DFT results

formula, symmetry, theory, V/N [Å3/atom]
Ge2WO6, Cmmm, r²SCAN+rVV10, 10.0